transition-state theory on ωB97M-V//r2SCAN+rVV10 gives the reaction O-H* + Mo(C6H6)2 → O-Mo(C6H6)(C6H6·H)* on a-SiO2 (4.1 OH/nm²) (1.45 nm² supercell, gas pressure 10 Pa) (remark: r2SCAN+rVV10 missed its lab check on sticking probabilities; a lower path may exist; a structure isn't fully relaxed; one patch of a glass that a learned potential made; the slab has a lower form) a log10 of the forward rate per site in s⁻¹, ignoring the reverse reaction (250 °C) of -0.9.